DFT results

Calculations on the decomposition step of surface-bound cyclic C(CH₃)N(CH₃)SiHN(CH₃) to cyclic C(CH₃)N(CH₃)SiN(CH₃) plus adsorbed H on Ir(111) with optB88-vdW//rev-vdW-DF2 (remark: not checked against measurements) yield an energy change of the surface reaction, each species adsorbed on its own of 0.30 eV.
Calculations on the reaction Ti(cyclo[CCHCHCHCHCH])(C6H6)* → Ti(C6H6)* + cyclo[CCHCHCHCHCH]* on Si-terminated C54-TiSi2(111) with RPBE//rev-vdW-DF2 (remark: this method puts whole depositions too far uphill) yield an energy change of the surface reaction, each species adsorbed on its own of -1.14 eV.
With r2SCAN+rVV10//rev-vdW-DF2, we obtain for the reaction Ru(Me-amd)2* → Ru(CH3NC(CH3)NCH2)(Me-amd)* + H* on Ru/Si-terminated CsCl-type RuSi(110) (Me-amd: N,N'-dimethylacetamidinate) (remark: this method puts whole depositions too far uphill) an energy change of the surface reaction, each species adsorbed on its own of 0.73 eV.
Calculations on the reaction Si-N + HF → Si-F + H-N of one molecule with one Si-N bond in amorphous phase of Hf₂Si₂O₅N₂ (mean value for 2 representative bonds) with r2SCAN on r2SCAN+rVV10 geometries (remark: the same calculation in r2SCAN+rVV10 missed its lab check on reaction energies; a learned potential made the glass; the search is unsure in glasses with a metal; many such bonds gave no path; at some sites the attacked bond doesn't fully break) yield an energy of the product minus that of the free molecule plus the empty glass of -0.30 eV.
Calculations on the reaction SiCl(CH3)3* → SiCl(CH3)2* + CH3* on Ru(0001) with RPBE//rev-vdW-DF2 (remark: not checked against measurements) yield an energy change of the surface reaction, each species adsorbed on its own of -0.49 eV.
Calculations on NH₃* + Br* → NH₂* + HBr* on Si-terminated tetragonal MoSi₂(112) with optB88-vdW//rev-vdW-DF2 (remark: not checked against measurements) yield an energy change of the surface reaction, each species adsorbed on its own of 1.16 eV.
With optB88-vdW//rev-vdW-DF2, we obtain for the reaction AlH2Br* → AlHBr* + H* on Mo(110) (remark: this method puts whole depositions too far uphill; a bond is so stretched that an adsorbate may be little more than its pieces) an energy change of the surface reaction, each species adsorbed on its own of -0.19 eV.
With r2SCAN+rVV10//rev-vdW-DF2, we obtain for Ti(CH₃)Cl* dissociation to TiCl* + CH₃* on Al₃Ti(110)-Al (remark: this method puts whole depositions too far uphill) an energy change of the surface reaction, each species adsorbed on its own of 0.43 eV.